DFT results

[a fit to the RPA's screening (on r2SCAN's bands)] tetragonal Al1 Au1 Cd2 Se4 in I-42m: screening parameter = 1.19 Å⁻¹
[a fit to the RPA's screening (on r2SCAN's bands)] defect chalcopyrite cadmium gallium sulfide in I-4: screening parameter = 1.24 Å⁻¹
[a fit to the RPA's screening (on r2SCAN's bands)] monoclinic As2 Ba1 Ga2 in P21/c: screening parameter = 1.18 Å⁻¹
[a fit to the RPA's screening (on r2SCAN's bands)] monoclinic F8 Ge3 in P21/c: screening parameter = 1.35 Å⁻¹
[a fit to the RPA's screening (on r2SCAN's bands)] chalcopyrite silver aluminum disulfide: screening parameter = 1.27 Å⁻¹
[a fit to the RPA's screening (on r2SCAN's bands)] orthorhombic Ag2 Ge1 S3 in Cmc21: screening parameter = 1.25 Å⁻¹
[a fit to the RPA's screening (on r2SCAN's bands)] Zn5SeS4 in I-4m2: screening parameter = 1.27 Å⁻¹
[a fit to the RPA's screening (on r2SCAN's bands)] Ruddlesden–Popper Ba3Sn2O7: screening parameter = 1.40 Å⁻¹